Computed values

When Zn3S2Se (P3m1, no. 156) is calculated with r2SCAN meta-GGA, the lattice constant a is 3.869 Å and the lattice constant c is 19.07 Å.